Calculated properties

| Crystal | Space group | System | Functional | Remark | Result | experiment |
|---|---|---|---|---|---|---|
| orthorhombic indium aluminum arsenide (InAl2As3) | No. 36 | neutral vacancy on the As sublattice (next to 3 Al and 1 In), 36-atom cell | MS0 | - | calculated maximum bandgap in the neighbourhood of the Fermi energy 0.765 eV; calculated energy separation between the highest filled and lowest empty states 0.000 eV | - |
| orthorhombic strontium lanthanum oxide (SrLa2O4) | No. 63 | S substituting for O (next to 2 La and 2 Sr), 1 in 16 | HSE06 | - | calculated maximum bandgap in the neighbourhood of the Fermi energy 3.741 eV; calculated energy separation between the highest filled and lowest empty states 3.741 eV | - |
| orthorhombic ordered GaAs0.5Sb0.5 | No. 31 | Si substituting for Ga (next to 1 As and 3 Sb), 1 in 16 | HSE06 | - | calculated maximum bandgap in the neighbourhood of the Fermi energy 0.600 eV; calculated energy separation between the highest filled and lowest empty states 0.000 eV | undoped GaAs0.5Sb0.5 (alloy, F-43m): band gap = 0.81 eV |
| MgBeSn2As4 | I-4 | - | PBEsol | - | calculated maximum bandgap in the neighbourhood of the Fermi energy 0.480 eV; calculated energy separation between the highest filled and lowest empty states 0.480 eV | - |
| hexagonal lanthanum manganese gallium sulfide (La3MnGaS7) | No. 173 | - | HSE12s | not the ground state | calculated maximum bandgap in the neighbourhood of the Fermi energy 2.978 eV; calculated energy separation between the highest filled and lowest empty states 2.978 eV; maximum local spin moment 4.582 μB | - |
| BaCu2O2 | I41/amd | - | r2SCAN+D3(BJ)+SOC | - | calculated maximum bandgap in the neighbourhood of the Fermi energy 1.541 eV; calculated energy separation between the highest filled and lowest empty states 1.541 eV | - |
| tetragonal rubidium copper fluoride (Rb2CuF5) | No. 123 | Cl substituting for F (5-fold site), 1 in 20 | HSE06 | - | calculated maximum bandgap in the neighbourhood of the Fermi energy 3.192 eV; calculated energy separation between the highest filled and lowest empty states 2.470 eV; M_tot per cell 4 μB; maximum local spin moment 1.286 μB | - |
| monoclinic tungsten aluminum oxide (WAlO4) | No. 12 | Pt substituting for Al, 1 in 8 | HSE12s | - | calculated maximum bandgap in the neighbourhood of the Fermi energy 1.010 eV; calculated energy separation between the highest filled and lowest empty states 0.739 eV; M_tot per cell 1 μB; maximum local spin moment 0.446 μB | - |
| monoclinic yttrium scandium nitride (YScN2) | No. 12 | neutral vacancy on the Sc sublattice (site 1 of 2), 32-atom cell | HSE06 | doubtful: the moment doesn't fit the electron count, so bands are partly filled on this k-mesh | calculated maximum bandgap in the neighbourhood of the Fermi energy 0.814 eV; calculated energy separation between the highest filled and lowest empty states 0.000 eV; M_tot per cell 2 μB; maximum local spin moment 0.635 μB | - |
| Pb7S3Se2Te2 | P1 | - | rev-vdW-DF2 | - | calculated maximum bandgap in the neighbourhood of the Fermi energy 0.278 eV; calculated energy separation between the highest filled and lowest empty states 0.278 eV | - |
| tetragonal copper zinc tin sulfide (Cu2ZnSnS4) | No. 121 | Ca substituting for Zn, 1 in 4 | M11 | - | calculated maximum bandgap in the neighbourhood of the Fermi energy 5.911 eV; calculated energy separation between the highest filled and lowest empty states 5.911 eV | - |
| Cd5S3Se2 | Immm | neutral S vacancy (site 1 of 2), 30-atom cell | HSE06 | - | calculated maximum bandgap in the neighbourhood of the Fermi energy 0.638 eV; calculated energy separation between the highest filled and lowest empty states 0.000 eV | - |